Computed values

r²SCAN+U shifted to the HSE06 gap predicts that RbTl2WF6 (C2/m, #12) has a calculated onset energy in excess of the band gap Eg of 1.37 eV, an energy at which direct absorption first reaches 10 per micrometre of 5.08 eV, an optical absorption coefficient for vertical transitions at a wavelength of 589 nm of 0.081 per μm and a η_max of an ideal 0.5 μm thick solar cell (direct transitions only) of 5.1 %. r²SCAN gives Y2Si3 (Cmcm) a smallest silicon–silicon separation d_min of 2.31 angstrom and a minimum Y–Si interatomic distance of 2.92 angstrom. r²SCAN+rVV10 shifted to the HSE06 gap gives KSn3Cl7 (C2/m, #12) an energy at which direct absorption first reaches 1 per micrometre of 3.49 eV, a calculated onset energy in excess of the band gap Eg of 0.36 eV, an energy at which direct absorption first reaches 10 per micrometre of 3.60 eV, an optical absorption coefficient for vertical transitions at a wavelength of 589 nm of 0.00 per μm and a η_max of an ideal 0.5 μm thick solar cell (direct transitions only) of 1.2 %. HSE gives FeIrSe4 (P21/c, #14) a calculated band gap of 0.00 eV.